bare (111)-oriented Ir, band of the C-C stretch of CH bonded to two C and Ir (mixed with the C-C stretch of C bonded to three C; one mode per cell) at the reacting site after the step Pt(MeCp)Me3 → Pt(MeCp)Me2* + Me*, 1.0 nm² surface cell; rev-vdW-DF2 (remark: other bonds also changed, which the equation doesn't show; the product may have lower forms); mean length of the stretching bonds 1.449 Å
the gas-phase oxidative addition Ru(C6H6) + GeH4 → RuH(C6H6)(GeH3); ωB97X-D3(BJ); Ge-H distance (broken bond, in the product) 2.44 Å; Ge-H Mayer bond order (broken bond, in the product) 0.08; Ru-Ge distance (new bond in the product) 2.42 Å; Ru-Ge Mayer bond order (new bond in the product) 0.93; Ru-H distance (new bond in the product) 1.60 Å; Ru-H Mayer bond order (new bond in the product) 0.85
I/Si(111), coverage 1.3 I nm⁻², adsorbed on the clean 2×2 adatom/rest-atom reconstruction, reaction HI(g) → I(surface) + 1/2 H2(g), 1.53 nm² supercell; rev-vdW-DF2//r²SCAN+rVV10 (remark: r2SCAN+rVV10 missed its lab check on metals; a rebuilt layer, which a real surface needn't reach); mean reaction energy (from zero up to this coverage) -1.92 eV
aluminium nitride (P6_3mc), Sc_Al at an (a+c)-type threading mixed dislocation, Burgers vector b = 1/3⟨11-23⟩, ξ ∥ [0001], glide plane (1-100), most stable core structure found, defect spacing of 10.0 Å along the dislocation line; DFT-r2SCAN; distance from Sc to its nearest atom (in the bulk, charge 0) 2.04 Å; Löwdin charge of Sc (in the bulk, charge 0) 1.18 e; relaxation volume (in the bulk, charge 0) 7.1 Å³
a free-standing (101) film of 6 cation layers cut from tetragonal (P42/nmc) ZrO2, indexed on a 3.6 × 3.6 × 5.2 Å cell, with 2 H2O taken up on each face, doped with 2 Y for Zr and 1 O vacancy per 45 Å² cell, dopants in the outermost cation layer; PBEsol on r²SCAN+rVV10 geometries (remark: the same calculation in r2SCAN+rVV10 missed its lab check); segregation energy from the film's middle (negative if favorable) -0.555 eV per Y
diamond (Fd-3m) with Te on 0.781% of the C sites (1.4×10²¹ cm⁻³), periodic array of neutral dopants, at the undoped r2SCAN lattice, site symmetry 3m, no spin-orbit coupling; LAK on r²SCAN geometries (remark: not checked against measurements; another form is close in energy, and other methods may prefer it; the conduction band edge is ill-defined); shift on doping of the lowest level into which the conduction band edge splits -0.786 eV; spectral weight of the lowest level into which the conduction band edge splits 21 %; shift on doping of the second-lowest level into which the conduction band edge splits -0.079 eV; spectral weight of the second-lowest level into which the conduction band edge splits 51 %; shift on doping of the third-lowest level into which the conduction band edge splits 0.119 eV; spectral weight of the third-lowest level into which the conduction band edge splits 22 %
OsAl (Pm-3m), substrate-free layer, 1.06 nm thick, parallel to the (110) plane, 5-layer slab at 300 K, current in the [001] direction; RPBE on rescaled r²SCAN geometries (remark: not checked against measurements); ballistic conductance per width (Fermi level shifted by -0.2 eV) 15.0 G₀/nm; ballistic conductance per width (Fermi level shifted by -0.1 eV) 15.0 G₀/nm; ballistic conductance per width (Fermi level shifted by +0.1 eV) 14.5 G₀/nm; ballistic conductance per width (Fermi level shifted by +0.2 eV) 13.3 G₀/nm
NaCl-type GaN with 12.5% Be and 12.5% Ge substitution on the cation sublattice, fully relaxed Ga36Be6Ge6N48 supercell, one special quasi-random structure; DFT-PBEsol (remark: the same calculation in r2SCAN+rVV10 missed its lab check); energy relative to the wurtzite phase 818.3 meV per formula unit